[r2SCAN+rVV10] Au3(BN4O12)(NO2)4(NO3)12 [P-1], (010) surface plane (remark: perhaps lowered by a distortion): surface energy σ = 0.18 J m-2
[r2SCAN] Sm2ErGa2 [P4/mbm], (221) surface plane: surface energy σ = 1.28 J m-2
[r2SCAN] β-Nb2C, (10-10) surface plane: surface energy σ = 3.10 J m-2
[r2SCAN] Lu2Rh3Ge [R-3m], (21-31) surface plane: surface energy σ = 1.77 J m-2
[r2SCAN+rVV10] Sc2BiTe [R-3m], (10-17) surface plane: surface energy σ = 0.74 J m-2
[r2SCAN+rVV10] Ti2ReOs [Fm-3m], (110) surface: surface energy σ = 3.41 J m-2
[r2SCAN] Pd15P2 [R-3], (11-20) surface plane: surface energy σ = 1.51 J m-2
[r2SCAN] Zr5Ga3 [I4/mcm], (001) surface plane: surface energy σ = 1.74 J m-2
[r2SCAN] Zr7Co3 [P63mc], (30-31) surface plane, spin-unpolarized: surface energy σ = 1.87 J m-2
[r2SCAN+rVV10] Cs3P2I9 [P-3m1], (10-11) surface plane: surface energy σ = 0.20 J m-2
[PBEsol] Sr16MoSi7O32 [P1], (111) surface plane: surface energy σ = 0.82 J m-2
[PBEsol] Bi11CrF36 [C2], (110) surface: surface energy σ = 0.34 J m-2